GFN1-xTB (tight binding) run on ordered W₀.₂₅Mo₀.₇₅S₂ [Pmm2], biaxially strained by -2% in the (010) plane (remark: doubtful: it relaxed to a cell whose proportions differ from the given one's by over 8%) finished: volume = 17.0 Å^3/atom